| Crystal | Space group | Theory | Remark | Result |
|---|---|---|---|---|
| I41/amd YSi2(001) on P42/nmc HfO2(001) | - | r2SCAN+rVV10 with HSE06 band edges | this method failed a lab check: a barrier's change between two metals on one substrate | n-type Schottky barrier 1.44 eV; p-type Schottky barrier 4.87 eV |
| cubic CoCr2O4 (100) on top of spinel ZnCr2O4 (100) | - | r2SCAN+rVV10 | - | work of separation W_sep 5.93 J/m²; shortest interfacial contact distance 1.98 Å; interfacial dipole energy -0.648 eV |
| Pna21 BiInO3(100) on Pnma Sb2Se3(100) | - | r2SCAN+rVV10 | - | work of separation W_sep 0.566 J/m²; shortest interfacial contact distance 2.09 Å; interfacial dipole energy 0.0786 eV |
| cubic RbAu (110) on top of cubic Si (111) | - | r2SCAN+rVV10 | - | shortest interfacial contact distance 2.41 Å |
| orthorhombic RuSb2 (110)/trigonal Si3N4 (10-10) heterojunction | - | r2SCAN+rVV10 with HSE06 band edges | - | valence band offset of RuSb2 with respect to Si3N4 1.62 eV; conduction band offset of RuSb2 with respect to Si3N4 -4.01 eV |
| P21/c Sr2B2O5(100) on I-42d CuGaS2(101) | - | r2SCAN+rVV10 | - | work of separation W_sep 1.24 J/m²; shortest interfacial contact distance 1.88 Å; interfacial dipole energy -2.85 eV |
| CuGeAs2 | I-42d | DFT (r2SCAN) | - | average volume per atom 21.2 Å^3/atom |
| 4H SiC (0001)A on top of hexagonal MoTe2 (0001) | - | r2SCAN+rVV10 | - | work of separation W_sep 0.680 J/m²; shortest interfacial contact distance 2.12 Å; interfacial dipole energy 0.647 eV |